When tetragonal Ba₇GaBi₂O₂ in I4/mmm, tetragonal is calculated with optPBE-vdW, the density of states within about 0.4 eV of the Fermi level is 0.475 states/eV per atom.

When the tetragonal Y₅PdIn₄(110) surface in P4/mmm, tetragonal (5.0 Å thick) is calculated with HSE06, the calculated band gap is 0.00 eV.

When trigonal In₄Ga₄SiP₅Sb₂ in P3m1, trigonal (dopants on mutually distant sites) is calculated with optPBE-vdW (remark: doubtful), the interaction energy of the pair (negative for attraction) is -0.432 eV.

We ran PBEsol on a phosphorus-on-tin substitution (next to 2 Ge and 2 Sn) in triclinic SnGe₃ in P-1, triclinic (1-in-8 replacement) and found that its density of states within about 0.4 eV of the Fermi level is 0.159 states/eV per atom.

When Ti2TaCu6 in P6/mmm is calculated with PET-MAD-S 1.6 (machine-learned potential) (remark: without LO-TO splitting), the highest zone-center phonon is 275 cm⁻¹.

We ran HSE12 on a silicon-on-carbon substitution (next to 3 Ta and 3 Zr) in trigonal Zr₂TaC₂N in P3m1, trigonal (1-in-8 replacement) and found that its density of states within about 0.4 eV of the Fermi level is 0.158 states/eV per atom.

When a neutral Rh-on-Hf antisite in Hf3Rh3Ni2B in P-62m (27-atom cell) is calculated with r2SCAN, the mean outward shift of the defect site's first shell of neighbours is -0.057 Å and the largest shift of a host atom is 0.180 Å.

When a (100)-cut slab of YZrGe (with a thickness of about 8 Å, orientation given in the ordered crystal's own axes) is calculated with vdW-DF3-opt1, the work function is 3.57 eV.